DFT results

At the PBEsol level, Pb2CdSn3S6 (space group C2/m) (-3% uniaxial strain along [100], other dimensions held) (remark: doubtful: the gap is so narrow that the bands may be crossed or inverted) shows a computed smallest valence-to-conduction band gap at the same k-point of 0.197 eV.
According to MS2, TlAgMnSnBr6 (space group R3) has a magnetic moment per atom of 0.50 μB/atom.